Simulation summary

formula  space group  system  functional  computed band-gap energy [eV]
AgHg2GaS2Se2  Cm  -  hybrid DFT (HSE06)  0.7
CuBeSe2  I-42d  uniaxial strain ε = -0.5% along [110]  hybrid DFT (HSE06)  0.0
AsNi2GaO6  R3  -  DFT (r2SCAN)  1.4
MnPbSb2O8  Cmmm  -  DFT (r2SCAN)  0.0